Formula  Symmetry  Case  Functional  Remark  Minimum resonant phonon-scattering frequency, sharp or broad, from the phase shifts δ(ω) [THz]
alpha-aluminium oxide  R-3c, No. 167  Fe_Al, neutral charge state, spin magnetic moment 5 μ_B  HSE06 (partly with r2SCAN force constants) + T-matrix  not checked against measurements; leaves out scattering by the defect's spin or reorientation  7.3
aluminum nitride  -  Fe_Al, charge state +1, 4 unpaired electrons  PBEsol (partly with r2SCAN force constants) + T-matrix  not checked against measurements; the defect's scattering is probably a little low; a charged defect's resonance can depend on the cell's size; leaves out scattering by the defect's spin or reorientation; the force constants are rough; sensitive to a small gap between the defect's levels  5.5
β-Si3N4  P63/m  Sr on Si's site, charge -2, Sr relaxed off the site, like an interstitial beside a vacancy  r2SCAN + T-matrix  not checked against measurements; the defect's scattering is probably a little low; a charged defect's resonance can depend on the cell's size; this method makes the pure crystal's conductivity far too high  2.7
β-gallia  C2/m, No. 12  Na_Ga, charge state -2, on the octahedral gallium site  HSE06 (partly with r2SCAN force constants) + T-matrix  not checked against measurements; the defect's scattering is probably a little low; a charged defect's resonance can depend on the cell's size  5.3
magnesia  -  Sr_Mg, charge state q = 0  PBEsol (partly with r2SCAN force constants) + T-matrix  not checked against measurements  5.0
gallium(III) nitride  -  Mg_Ga, net charge -1 e  PBEsol (partly with r2SCAN force constants) + T-matrix  not checked against measurements; the defect's scattering is probably a little low; a charged defect's resonance can depend on the cell's size  7.3
gallium(III) arsenide  -  Ni_Ga, charge state -1, 2 unpaired electrons  PBEsol (partly with r2SCAN force constants) + T-matrix  not checked against measurements; the defect's scattering is probably a little low; a charged defect's resonance can depend on the cell's size; leaves out scattering by the defect's spin or reorientation; from a small supercell, whose images affect the defect strongly; sensitive to a small gap between the defect's levels  1.2
diamond (carbon)  -  Bi_C, net charge +1 e  HSE06 (partly with r2SCAN force constants) + T-matrix  not checked against measurements; from a small supercell, whose images affect the defect strongly  5.1
3C-silicon carbide  F-43m, No. 216  Pb_C, charge state q = 0  PBEsol (partly with r2SCAN force constants) + T-matrix  not checked against measurements  2.8